Crystal & Symmetry & System & Theory & Result \\
\hline
InIr2Mg & #225 & - & DFT-HSE06 & theoretical band gap 0.00 eV \\
CaLi2Na2P2 & #166 & -1.6% axial strain in the [1-100] direction & DFT-r2SCAN & lowest optical phonon at the zone centre (negative if imaginary) 132.5 cm⁻¹; mean electronic relative permittivity 6.515; long-wavelength refractive index (mean over directions) 2.552 \\
PbSnAu2Cu2O4 & #5 & - & DFT-HSE06 & volume 16.3 Å³/atom \\
KCuF2 & R-3m & - & DFT-r2SCAN & energy of formation -2.08 eV/atom \\